First-principles data

Ba2TiSnO6 [Fm-3m] was studied in AM05, where its bulk modulus equals 160 GPa.